Calculated properties

Compound  Case  Theory  Remark  Result
transfer of SiI3 from adsorbed cyclo[CH(SiI3)CHCHCHCH] to the Si-terminated TiSi(210) surface (axes b < c < a) to leave adsorbed cyclopentadienyl  -  RPBE//rev-vdW-DF2  not checked against measurements; an adsorbate has partly split  reaction energy (each species adsorbed separately) -1.04 eV
dissociation of adsorbed TiI3 into adsorbed TiI2 and I on Si/Ti-terminated C54 TiSi2(131) (a < b < c setting)  -  optB88-vdW//rev-vdW-DF2  this method puts whole depositions too far uphill  reaction energy (each species adsorbed separately) -0.33 eV
P-doped amorphous SiO2 (PSG) with eight Si atoms for every P atom (simulation cell Si32P4O74)  reaction Si-O + HF → Si-F + H-O of one molecule with one Si-O bond, scission of one 1.63 Å bond chosen for its low-energy product, with 4 O around the attacked silicon and 2 Si subtending 156° at the leaving oxygen  rev-vdW-DF2 on r²SCAN+rVV10 geometries  the same calculation in r2SCAN+rVV10 missed its lab check on reaction energies; the glass is a bond-switching model  reaction energy (from the free gas and the empty glass, negative if favourable) -0.64 eV
*CHCHCCH → *CHCCHC + *H over Ru(10-15)  -  r²SCAN+rVV10//rev-vdW-DF2  not checked against measurements  reaction energy (each species adsorbed separately) -0.23 eV
non-crystalline HfO2 with 6.7 surface OH groups per square nanometer  reaction [C4H10O3P]H* + HfI4 → [C4H10O3P]HfI3* + HI at a full inhibitor layer of butylphosphonic acid (bound by BuPO3H2 + OH* → PC4H10O3* + H2O; 3.3 per nm²), in-plane cell area 1.19 nm²  ωB97M-V//r²SCAN+rVV10  not checked against measurements; one patch of a glass that a learned potential made  reaction energy (from the separated reactants to the adsorbed products) -1.35 eV; reaction energy (from the separated reactants to the separated products) -0.80 eV
amorphous MoO3 with an OH density of 4.1 nm⁻², as a model of native Mo oxide  reaction O-H* + HfCl4 → O-HfCl3* + HCl at a full inhibitor layer of 3-hexyne (bound by hexyne + H* → C6H11*; 2.7 per nm²), in-plane cell area 1.46 nm²  r²SCAN+rVV10  not checked against measurements; one patch of a glass that a learned potential made  reaction energy (from the separated reactants to the separated products) 0.57 eV
reaction Ni(acac)2* + H* → Ni(acac)* + Hacac* on Al/Ni-terminated NiAl(110)  Hacac: acetylacetone (enol), acac: acetylacetonate  RPBE//rev-vdW-DF2  this method puts whole depositions too far uphill  reaction energy (each species adsorbed separately) 0.54 eV
reaction Mo((CH3)3CN)2(N(CH3)2)2* + H* → Mo((CH3)3CN)2(N(CH3)2)* + HN(CH3)2* on Mo(111)  -  RPBE//rev-vdW-DF2  this method puts whole depositions too far uphill  reaction energy (each species adsorbed separately) -2.31 eV
splitting of WO(OH)Cl2* into WOCl2* and OH* on the tetragonal WSi2(112) surface with silicon as the outermost layer  -  rev-vdW-DF2  this method puts whole depositions too far uphill; the surface itself rearranges  reaction energy (each species adsorbed separately) -0.62 eV
non-crystalline Ta2O5 with 4.7 surface OH groups per square nanometer  reaction O-H* + HfCl4 → O-HfCl3* + HCl, in-plane cell area 1.27 nm²  ωB97M-V//r²SCAN+rVV10  not checked against measurements; one patch of a glass that a learned potential made; the slab has a lower form  reaction energy (from the separated reactants to the adsorbed products) -1.86 eV
dissociation of adsorbed PO into adsorbed O and P on Ni/Si-terminated NiSi(111)  -  r²SCAN+rVV10//rev-vdW-DF2  not checked against measurements  reaction energy (each species adsorbed separately) -0.86 eV
bare TiN(100)  reaction MoOCl4 → MoOCl3* + Cl*, 1.16 nm² cell  optB88-vdW//r²SCAN+rVV10  not checked against measurements; other bonds change too  reaction energy (from the separated reactants to the adsorbed products) -5.67 eV
loss of one H atom from adsorbed C2H5 to the surface, forming C2H4* and H*, on Si-terminated CoSi2(111)  -  RPBE//rev-vdW-DF2  not checked against measurements  reaction energy (each species adsorbed separately) 0.68 eV
non-crystalline SiO2 with 4.1 surface OH groups per square nanometer  reaction PH3 → PH2* + H* (with the H going to the surface's O, opening one of the surface's Si-O bonds), in-plane cell area 1.45 nm²  optB88-vdW//r²SCAN+rVV10  not checked against measurements; one patch of a glass that a learned potential made; the slab has a lower form  reaction energy (from the separated reactants to the adsorbed products) 0.64 eV
Al(N(CH3)2)3Cl* → Al(N(CH3)2)3* + Cl* on the Al-terminated Al3Ti(110) surface  -  r²SCAN+rVV10//rev-vdW-DF2  this method puts whole depositions too far uphill  reaction energy (each species adsorbed separately) -0.17 eV
*WO2I2 → *WOI2 + *O over W(110)  -  rev-vdW-DF2  this method puts whole depositions too far uphill  reaction energy (each species adsorbed separately) -0.36 eV
a-Al2O3, surface OH number density = 7.2 per nm²  etch step *Al + *OH + HF(g) + HF(g) → *Al-F + HF(g) + H2O(g) (HF turning OH into H2O, with a second HF as the proton's relay), 1.11 nm² slab cell  HSE06-D3(BJ)//r²SCAN+rVV10  not checked against measurements; one patch of a glass that a learned potential made; the surface is metastable, as it has a lower form  reaction energy (from the separated reactants to the separated products) -0.62 eV; reaction energy (from the separated reactants to the separated products, at the best site found) -0.68 eV; reaction energy (from the separated reactants to the adsorbed products, before desorption) -1.59 eV; desorption energy of both gaseous products 0.97 eV
As2Se3 in non-crystalline form  reaction As-As + H2O → As-OH + H-As of one molecule with one As-As bond, at one 2.55 Å bond picked as typical, with the attacked As bonded to 2 Se and 1 As, and the leaving As to 2 Se and 1 As at angles of 101° and 103° to the bond  rev-vdW-DF2 on r²SCAN+rVV10 geometries  the same calculation in r2SCAN+rVV10 missed its lab check on reaction energies; a learned potential made the glass; the attacked bond doesn't fully break  reaction energy (from the free gas and the empty glass, negative if favourable) 0.95 eV
H/Si(001)-(2×1), H-covered everywhere but the reaction site  reaction SiH3* → SiH* + H2(g) (elimination from an adsorbed fragment; the group's H leaves with one of its own H atoms) at the two atoms of one dimer (Ge-SiH3 and Ge-H), in-plane supercell area 2.36 nm²  RPBE//r²SCAN+rVV10  not checked against measurements; other bonds change too  reaction energy (to the separated products) 1.78 eV; reaction energy (to the adsorbed products, before desorption) 1.83 eV; desorption energy of the gaseous product -0.05 eV
splitting of adsorbed Ta(NH3)Cl2 into adsorbed Ta(NH3)Cl and one chlorine adatom on the nitrogen-terminated (10-11) plane of epsilon-phase TaN  -  RPBE//rev-vdW-DF2  this method puts whole depositions too far uphill  reaction energy (each species adsorbed separately) -0.38 eV
a-Si3N4 slab terminated by NH2 (4.3 nm⁻²) and NH (4.3 nm⁻²)  reaction N-H* + CoCp2 → N-Co(C5H5)* + CpH (CoCp2 = bis(cyclopentadienyl)cobalt), in-plane cell area 1.16 nm²  optB88-vdW//r²SCAN+rVV10  not checked against measurements; its edge-sharing tetrahedra may be unusually reactive; one patch of a glass that a learned potential made; the slab has a lower form  reaction energy (from the separated reactants to the adsorbed products) -0.42 eV; reaction energy (from the separated reactants to the separated products, with the surface annealed) 1.32 eV
reaction Cu(hfac)* → Cu* + hfac* on Al-terminated θ-CuAl2(001)  hfac: hexafluoroacetylacetonate  rev-vdW-DF2  this method puts whole depositions too far uphill; the surface itself rearranges  reaction energy (each species adsorbed separately) -0.27 eV
AlN in non-crystalline form  reaction Al-N + HCl → Al-Cl + H-N of one molecule with one Al-N bond, for a single typical 1.9 Å bond, target Al 4-fold coordinated by N, leaving N 4-fold by Al at 112°, 116° and 121° to the bond  r²SCAN+rVV10  this method missed its lab check on reaction energies; a learned potential made the glass; other bonds change too; the search is unsure in glasses with a metal; the molecule falls apart with no barrier; the attacked bond doesn't fully break  reaction energy (from the free gas and the empty glass, negative if favourable) 2.55 eV
conversion of adsorbed TaCl5 and adsorbed AlH2 into adsorbed TaCl4 and adsorbed AlH2Cl on Al-terminated Al3Ta(110)  -  rev-vdW-DF2  this method puts whole depositions too far uphill; the program warned about an electronic state  reaction energy (each species adsorbed separately) -1.50 eV